First-principles data

With DFT-HSE06, we obtain for the (001) surface of HfTi2GeO8 in Immm (9.8 Å film) a CBM depth below vacuum of 4.95 eV. With r2SCAN+D3(BJ)-ATM, we obtain for the (001) surface of Cs3H2F in Immm (19.6 Å film) a CBM depth below vacuum of 0.46 eV. Calculations on a neutral Se vacancy (VSe) (next to 2 Pd and 1 Sn) in a sheet of PdSnSe4 (simulation box of 36 atoms) with DFT-PBEsol yield a CBM depth below vacuum of 5.21 eV. With N12-SX, we obtain for a (110) slab of orthorhombic sodium peroxide in Cmce (slab thickness = 4.3 Å) a CBM depth below vacuum of 1.08 eV. Calculations on a (100) slab of monoclinic BaAg2SnS2Se2 in C2 (slab thickness = 4.1 Å) with DFT-PBEsol yield a CBM depth below vacuum of 3.87 eV. Calculations on a (110) slab of monoclinic Ir2O2F3 in C2/c (slab thickness = 8.7 Å) with DFT-HSE06 (remark: doubtful) yield a CBM depth below vacuum of 5.89 eV. Calculations on the (001) surface of PbTe2 in Pnnm (11.8 Å film) with rev-vdW-DF2 yield a CBM depth below vacuum of 4.39 eV. With DFT-r2SCAN, we obtain for a thin film exposing the (11-20) face of MgZn2P2 (thickness: approx. 8 Å, indexing: ordered cell, substitution: Cd for outermost Zn) a CBM depth below vacuum of 3.79 eV. With DFT-r2SCAN, we obtain for a (001) film of KNaZnSe2 (about 8 Å thick (on the ordered crystal's own axes), with Te for the outermost Se) a CBM depth below vacuum of 2.50 eV. With DFT-r2SCAN, we obtain for a (110) slab of triclinic ScSeS in P-1 (slab thickness = 11.5 Å) a CBM depth below vacuum of 4.60 eV. With TASK, we obtain for a (010) slab of monoclinic Mg2CdSe3 in Cc (slab thickness = 19.0 Å) a CBM depth below vacuum of 2.80 eV. With r2SCAN+rVV10, we obtain for the (100) surface of MgPbS2 in C2/m (14.0 Å film) a CBM depth below vacuum of 3.00 eV. With optPBE-vdW, we obtain for the (100) surface of BaCaZnP2 in Cmc21 (8.3 Å film) a CBM depth below vacuum of 2.86 eV. Calculations on the (100) surface of NpOS in P4/nmm (7.5 Å film) with DFT-r2SCAN yield a CBM depth below vacuum of 4.36 eV. With DFT-r2SCAN, we obtain for the (010) surface of CuPS in Pnma (3.5 Å film) a CBM depth below vacuum of 4.01 eV. With DFT-r2SCAN, we obtain for the (001) surface of PtGeTe in P213 (9.4 Å film) a CBM depth below vacuum of 4.72 eV. Calculations on the (100) surface of MgHgTe2 in Pmn21 (9.2 Å film) with DFT-r2SCAN yield a CBM depth below vacuum of 3.83 eV. Calculations on a (100) slab of monoclinic In4AlP2Sb3 in C2 (slab thickness = 4.9 Å) with PBEsol+D3 yield a CBM depth below vacuum of 4.33 eV. With DFT-HSE06, we obtain for a (010) slab of orthorhombic MgCd2S3 in Cmc2_1 (slab thickness = 3.5 Å) a CBM depth below vacuum of 3.05 eV. With DFT-PBEsol, we obtain for a (110) film of VCoAs (about 8 Å thick (on the ordered crystal's own axes), with Ir for the outermost Co) a CBM depth below vacuum of 4.83 eV. With DFT-HSE06, we obtain for the (110) surface of MgO2 in Pa-3 (5.1 Å film) a CBM depth below vacuum of 1.92 eV. Calculations on a 2D slab of CdI2-type silicon disulfide (3 ML) with r2SCAN+rVV10 yield a CBM depth below vacuum of 5.03 eV. With revTPSS, we obtain for the (001) surface of pyrite-type GeN2 in Pa-3 (4.7 Å film) a CBM depth below vacuum of 3.68 eV. With r2SCAN+D3(BJ)-ATM, we obtain for a (11-20) slab of hexagonal Ba2Ag2AsSb in P-6m2 (slab thickness = 7.0 Å) a CBM depth below vacuum of 3.45 eV. Calculations on a 2D slab of monoclinic scandium tantalate in P2/m (2 ML) with TASK yield a CBM depth below vacuum of 3.62 eV. Calculations on a (100) slab of orthorhombic Ag2GeS3 in Imm2 (slab thickness = 5.7 Å) with WC yield a CBM depth below vacuum of 4.34 eV. Calculations on a (110) slab of monoclinic Ag2PbBr4 in C2/m (slab thickness = 12.7 Å) with DFT-r2SCAN yield a CBM depth below vacuum of 3.49 eV. With HISS, we obtain for the (010) surface of CsKC2 in Pnma (14.6 Å film) a CBM depth below vacuum of 0.67 eV. Calculations on a (001) slab of tetragonal cadmium telluride in P4_2/mnm (slab thickness = 11.5 Å) with HSE12+SOC yield a CBM depth below vacuum of 3.49 eV. Experiment gives CdTe (zinc blende, F-43m) an electron affinity of 4.28 eV (300 K). Calculations on the (11-20) surface of Sc2PBi in P63/mmc (5.7 Å film) with DFT-HSE06 yield a CBM depth below vacuum of 4.06 eV. With DFT-PBEsol, we obtain for a (010) slab of monoclinic Cs2BaCd2Se4 in C2/m (slab thickness = 6.7 Å) a CBM depth below vacuum of 2.86 eV. Calculations on a (11-20) slab of hexagonal lead sulfide in P6_3/mmc (slab thickness = 12.2 Å) with DFT-PBEsol yield a CBM depth below vacuum of 3.82 eV. In the lab, PbS (Fm-3m) shows an electron affinity of 4.6 eV (300 K).